First-principles data

With r2SCAN, we obtain for the recoil ejection of Cl from the surface of hydrogen-terminated silicon (100)-(2×1) with singly capped dimer atoms and 5.1 × 10¹⁴ cm⁻² of chlorine in place of hydrogen (T = 0 K, cell area A = 1.18 nm², outward recoil ⊥ surface, outermost Cl bound to 1 surface Si) a length of its Cl-Si bond to the surface (before the kick) of 2.06 Å and a Bader charge of the kicked Cl (before the kick) of -0.74 e.